With r2SCAN meta-GGA, we obtain for an O atom (bonded to 1 In, 1 Ga and 1 Zn; to 1 In, 1 Ga and 2 Zn without the defect; 2.74 Å from the defect) at an O vacancy holding one H (charge +1; as H on metal; the missing O was bonded to 3 In and 1 Zn; nearest metals In at 1.8 Å, In at 2.5 Å, In at 2.8 Å, In at 2.9 Å and Zn at 3.0 Å) in low-density a-InGaZnO4 (ρ = 5.53 g/cm³) (remark: not checked against measurements; a learned potential made the glass; without the cell's charged background, about 0.2 eV higher per unit of positive charge; with the core hole its sign may differ) an initial-state O 1s binding-energy shift (relative to its element's mean in the defect-free film) of -0.26 eV and an initial-state O 1s binding-energy shift (relative to the same atom without the defect) of -0.18 eV.